[DFT-HSE06] BiRuFe2O6 (R3): magnetization M = 0.10 μ_B/atom
[DFT-PBE] PdNiGeSi (Pm), (001) biaxial strain, ε_∥ = +4.5%, ε_⊥ = 0: D(E) averaged from about 0.2 eV below to about 0.2 eV above E_F = 0.276 states/eV per atom, energy relative to the unstrained structure = 49.46 meV/atom, direction-averaged in-plane stress σ_ip (positive for tension) = 10.63 GPa
[DFT-r2SCAN] MnNiF4 (Cmmm): conduction-band effective mass = 2.46 m0
[DFT-r2SCAN] Co (Fm-3m): magnetization M = 1.83 μ_B/atom [experiment: saturation moment per atom 1.75 μB (fcc, 0 K)]